Within HSE, V_O + Cl near the interface of m-HfO2(001) on amorphous SiO2 (located in the monoclinic-phase HfO2, 0.7 Å off interface #1) (remark: one site in one model; this method missed its lab check) is found to have an isotropic HFCC (177Hf) of the atom with the largest spin population, charge state 0 of 126.1 MHz.